| formula | space group | measured | theory | remark | E_form [eV per atom] |
|---|---|---|---|---|---|
| NaAuTe₄ | No. 13 | - | PBE+rVV10L | doubtful: it includes the strain energy of another functional's geometry | -0.2 |
| CaCuOSe | Pmmm | - | PBE | - | -1.0 |
| Ti2RhAl | P4/mmm | - | MACE-MPA-0 (machine-learned potential) | doubtful: it relaxed to a cell whose proportions differ from the given one's by over 8% | -0.6 |
| TiHfMo₂O₈ | No. 71 | - | PBE | doubtful: it includes the strain energy of another functional's geometry | -2.5 |
| TiPbO₂Te | No. 99 | - | PBEsol | - | -1.6 |
| Cd₃MgSe₂Te₂ | No. 156 | - | PET-OMat-S (machine-learned potential) | - | -0.6 |
| TiGe2 | Immm | - | PBEsol | - | -0.4 |
| α-silicon nitride | - | formation enthalpy -850.9 kJ/mol (α) | PBE+D3(BJ) | doubtful: it includes the strain energy of another functional's geometry | -1.2 |